Computed values

Q: What does r2SCAN+SOC give for Pb substituting for vanadium (6-fold site) in B<sub>2</sub>V<sub>3</sub> (P4/mbm) (site fraction 1/18)?
A: The energy of substitution is 7.16 eV.

Q: What does r2SCAN meta-GGA give for a (100) film of CaPd2Sn (about 8 Å thick (on the ordered crystal's own axes))?
A: The density of states within about 0.2 eV of the Fermi energy is 0.529 states/eV per atom.

Q: What does r2SCAN meta-GGA give for CuF<sub>6</sub>LiNa(11-20) (P312) (thickness t = 10.1 Å)?
A: The density of states within about 0.2 eV of the Fermi energy is 0.302 states/eV per atom, the spin polarization P close to the Fermi level is -2.37 % and the largest on-site spin moment is 1.012 μ_B.

Q: What does DFT (PBEsol) give for Bi<sub>2</sub>GeSe<sub>5</sub>Sn(010) (Cm) (thickness t = 5.8 Å)?
A: The valence band maximum below the vacuum level is 4.63 eV.